DFT results

rev-vdW-DF2 predicts that O at a subsurface interstitial site of the Si-terminated hexagonal-phase MoSi₂(101̄1) surface (O: 1.4 at./nm², strongest-binding site 2.15–4.3 Å deep) has a maximum displacement of the host atoms of 0.45 Å and an energy penalty for host lattice deformation of 1.44 eV.
rev-vdW-DF2 gives subsurface interstitial B in stepped Ru(101̄5) (1.0 B/nm², most stable site at depth ≤ 2.15 Å) a maximum displacement of the host atoms of 1.05 Å and an energy penalty for host lattice deformation of 1.67 eV.
rev-vdW-DF2 gives the transition state for diffusion of P into the Si-terminated Mo3Si(110) surface (1.5 P atoms/nm², between its most stable site on the surface and that up to 2.15 Å deep) (remark: the saddle leads to a state with a displaced host atom) a maximum displacement of the host atoms of 1.28 Å and an energy penalty for host lattice deformation of 4.34 eV.
rev-vdW-DF2 gives Cl adsorbed on Al-terminated Al₃Ti(110) (Cl at 1.4 at./nm², strongest binding site) a maximum displacement of the host atoms of 0.08 Å and an energy penalty for host lattice deformation of 0.06 eV.
rev-vdW-DF2 gives F adsorbed on Si-terminated PtSi(011) (cell convention b < a < c, F, 1.3 nm⁻², minimum-energy site) a maximum displacement of the host atoms of 0.11 Å and an energy penalty for host lattice deformation of 0.05 eV.
rev-vdW-DF2 predicts that F/W(110) (fluorine overlayer of 10.5 atoms/nm² (6 per cell), most loosely bound atom at its most stable binding site, others left adsorbed) has a Δr_max of the host atoms (due to all F in the cell) of 0.16 Å and a lattice distortion energy of the host per cell, induced by all F atoms together of 0.55 eV.
rev-vdW-DF2 predicts that atomic Cl on the Sc-terminated ScSi(010) surface (axes c < a < b, 1.7 Cl atoms/nm², most stable site) has a maximum displacement of the host atoms of 0.22 Å and an energy penalty for host lattice deformation of 0.32 eV.
rev-vdW-DF2 gives an interstitial O atom in the subsurface layers of the Si/Ti-terminated Ti₅Si₃(0001) slab (weakest-bound O at 10.4 atoms/nm² (5/cell), most stable subsurface site at depth ≤ 2.15 Å, others still adsorbed) a Δr_max of the host atoms (due to all O in the cell) of 0.29 Å and a lattice distortion energy of the host per cell, induced by all O atoms together of 0.71 eV.
rev-vdW-DF2 predicts that subsurface N interstitial at the Si-terminated IrSi(011) surface (with b < a < c, 5.1 N/nm² adsorbed layer (4 per cell), its most weakly bound atom at the lowest-energy site at depths up to 2.15 Å, the rest of the layer staying on the surface) (remark: the layer reconstructs the surface, and other reconstructions may be lower; a whole plane shifted sideways, so it may depend on the slab's size; metastable, as a structure with another adatom moved lies lower) has a Δr_max of the host atoms (due to all N in the cell) of 1.21 Å and a lattice distortion energy of the host per cell, induced by all N atoms together of 5.66 eV.
rev-vdW-DF2 gives the transition state for diffusion of Si into the Rh(111) surface (1.8 Si atoms/nm², between its most stable site on the surface and that 2.15 to 4.3 Å deep) (remark: the saddle leads to a state with a displaced host atom) a maximum displacement of the host atoms of 2.11 Å and an energy penalty for host lattice deformation of 5.84 eV.
rev-vdW-DF2 predicts that the transition state for diffusion of O into the Si-terminated C49-TiSi2(021) surface (axes a < c < b, the most weakly bound atom of an adsorbed layer of 9.8 O atoms/nm² (8 per cell), with the others left on the surface, between its most stable site on the surface and that up to 2.37 Å deep) (remark: the real surface would probably be partly covered by its own adatoms; the layer reconstructs the surface, and other reconstructions may be lower; the highest saddle may be that of a move along the surface) has a Δr_max of the host atoms (due to all O in the cell) of 0.96 Å and a lattice distortion energy of the host per cell, induced by all O atoms together of 3.48 eV.
rev-vdW-DF2 predicts that the transition state for diffusion of B into the stepped Ir(211) surface (1.4 B atoms/nm², between its most stable site up to 2.15 Å deep and that 2.15 to 4.3 Å deep) has a maximum displacement of the host atoms of 1.05 Å and an energy penalty for host lattice deformation of 3.12 eV.